Simulation summary

intermetallic ScHfCu₁₀ (space group #47); r2SCAN; absolute value of eQV_zz/h at the hafnium nucleus: 1546 MHz; maximum hafnium nuclear quadrupole resonance (NQR) frequency: 331 MHz
cesium rubidium bismuth iodide (CsRb₂BiI₆) (space group #146); r2SCAN+rVV10; absolute value of eQV_zz/h at the bismuth nucleus: 5.69 MHz; maximum bismuth nuclear quadrupole resonance (NQR) frequency: 0.948 MHz
Ca₂H₃Cl (space group #164); r2SCAN; absolute value of eQV_zz/h at the chlorine nucleus: 1.89 MHz; maximum chlorine nuclear quadrupole resonance (NQR) frequency: 0.946 MHz
strontium platinum indium germanide (SrPt₂InGe) (space group #11); r2SCAN; absolute value of eQV_zz/h at the indium nucleus: 66.0 MHz; maximum indium nuclear quadrupole resonance (NQR) frequency: 10.8 MHz; Vzz at the Ge nucleus: 4.65 ×10²¹ V/m²; η of the EFG at Ge: 0.49; absolute value of eQV_zz/h at the germanium nucleus: 22.0 MHz; maximum germanium nuclear quadrupole resonance (NQR) frequency: 3.60 MHz
zirconium niobium ruthenium silicide (Zr₂NbRu₅Si₂) (space group #127); r2SCAN; absolute value of eQV_zz/h at the niobium nucleus: 2.48 MHz; maximum niobium nuclear quadrupole resonance (NQR) frequency: 0.414 MHz; Vzz at the Si nucleus: -0.88 ×10²¹ V/m²; η of the EFG at Si: 0.23
niobium zinc nitride (Nb₃ZnN) (space group #63); r2SCAN; absolute value of eQV_zz/h at the nitrogen nucleus: 0.637 MHz; maximum nitrogen nuclear quadrupole resonance (NQR) frequency: 0.556 MHz
intermetallic ScZr₂Ir₃ (space group #123); r2SCAN; absolute value of eQV_zz/h at the zirconium nucleus: 13.1 MHz; maximum zirconium nuclear quadrupole resonance (NQR) frequency: 3.92 MHz
Zr3Pd3ZnIn2 (space group Amm2); r2SCAN; absolute value of eQV_zz/h at the indium nucleus: 127 MHz; maximum indium nuclear quadrupole resonance (NQR) frequency: 20.3 MHz
ordered K₀.₅Na₀.₅YCl₄ (space group #10); r2SCAN+rVV10; absolute value of eQV_zz/h at the sodium nucleus: 2.09 MHz; maximum sodium nuclear quadrupole resonance (NQR) frequency: 1.11 MHz; Vzz at the Y nucleus: -7.84 ×10²¹ V/m²; η of the EFG at Y: 0.74
intermetallic Y₂FeAl₃ (space group #166); r2SCAN; absolute value of eQV_zz/h at the aluminum nucleus: 5.60 MHz; maximum aluminum nuclear quadrupole resonance (NQR) frequency: 1.55 MHz
intermetallic TiTaFe₂ (space group #123); r2SCAN; absolute value of eQV_zz/h at the tantalum nucleus: 276 MHz; maximum tantalum nuclear quadrupole resonance (NQR) frequency: 59.2 MHz; Vzz at the Fe nucleus: -0.52 ×10²¹ V/m²; η of the EFG at Fe: 0.56
lanthanum palladium platinum silicide (LaPd₂PtSi) (space group #99); r2SCAN; absolute value of eQV_zz/h at the palladium nucleus: 42.5 MHz; maximum palladium nuclear quadrupole resonance (NQR) frequency: 12.2 MHz; Vzz at the Si nucleus: -1.15 ×10²¹ V/m²; η of the EFG at Si: 0.00
francium cerium chloride (Fr₂CeCl₆) (space group #164); r2SCAN+U; absolute value of eQV_zz/h at the chlorine nucleus: 7.80 MHz; maximum chlorine nuclear quadrupole resonance (NQR) frequency: 3.96 MHz
intermetallic Ca₂LaZn₂In₂ (space group #166); r2SCAN; absolute value of eQV_zz/h at the lanthanum nucleus: 6.21 MHz; maximum lanthanum nuclear quadrupole resonance (NQR) frequency: 1.33 MHz; Vzz at the Zn nucleus: 7.03 ×10²¹ V/m²; η of the EFG at Zn: 0.00; absolute value of eQV_zz/h at the zinc nucleus: 20.8 MHz; maximum zinc nuclear quadrupole resonance (NQR) frequency: 6.23 MHz
calcium chromium tantalum oxide (Ca₂CrTaO₆) (space group #11); r2SCAN+U; absolute value of eQV_zz/h at the tantalum nucleus: 1202 MHz; maximum tantalum nuclear quadrupole resonance (NQR) frequency: 257 MHz
K₂ZnGeTe₄ (space group #121); r2SCAN+rVV10; absolute value of eQV_zz/h at the zinc nucleus: 2.89 MHz; maximum zinc nuclear quadrupole resonance (NQR) frequency: 0.866 MHz; Vzz at the Ge nucleus: -0.70 ×10²¹ V/m²; η of the EFG at Ge: 0.00; absolute value of eQV_zz/h at the germanium nucleus: 3.33 MHz; maximum germanium nuclear quadrupole resonance (NQR) frequency: 0.555 MHz
molybdenum chromium germanide (MoCr₅Ge₂) (space group #115); r2SCAN; absolute value of eQV_zz/h at the germanium nucleus: 9.88 MHz; maximum germanium nuclear quadrupole resonance (NQR) frequency: 1.61 MHz
Mg2ScCr3Se8 (space group R-3m); r2SCAN; absolute value of eQV_zz/h at the scandium nucleus: 3.92 MHz; maximum scandium nuclear quadrupole resonance (NQR) frequency: 0.839 MHz; Vzz at the Cr nucleus: 1.04 ×10²¹ V/m²; η of the EFG at Cr: 0.16; absolute value of eQV_zz/h at the chromium nucleus: 3.79 MHz; maximum chromium nuclear quadrupole resonance (NQR) frequency: 1.90 MHz
potassium sodium cadmium oxide (KNaCd₃O₄) (space group #8); r2SCAN; absolute value of eQV_zz/h at the sodium nucleus: 4.08 MHz; maximum sodium nuclear quadrupole resonance (NQR) frequency: 2.29 MHz
La4BiTe2S (space group P2/m); r2SCAN+rVV10; absolute value of eQV_zz/h at the sulfur nucleus: 0.996 MHz; maximum sulfur nuclear quadrupole resonance (NQR) frequency: 0.498 MHz
CsBrO3 (space group R3m); r2SCAN; absolute value of eQV_zz/h at the bromine nucleus: 340 MHz; maximum bromine nuclear quadrupole resonance (NQR) frequency: 170 MHz; Vzz at the O nucleus: 19.3 ×10²¹ V/m²; η of the EFG at O: 0.07; absolute value of eQV_zz/h at the oxygen nucleus: 11.9 MHz; maximum oxygen nuclear quadrupole resonance (NQR) frequency: 3.57 MHz
Cu₂HgGeSe₂S₂ (space group #42); r2SCAN; absolute value of eQV_zz/h at the sulfur nucleus: 18.8 MHz; maximum sulfur nuclear quadrupole resonance (NQR) frequency: 9.48 MHz
RbTl2ScBr6 (space group R-3); r2SCAN+rVV10; absolute value of eQV_zz/h at the bromine nucleus: 72.4 MHz; maximum bromine nuclear quadrupole resonance (NQR) frequency: 37.8 MHz
intermetallic La₄MgZn₂Al (space group #166); r2SCAN; absolute value of eQV_zz/h at the zinc nucleus: 0.546 MHz; maximum zinc nuclear quadrupole resonance (NQR) frequency: 0.164 MHz; Vzz at the Al nucleus: -0.01 ×10²¹ V/m²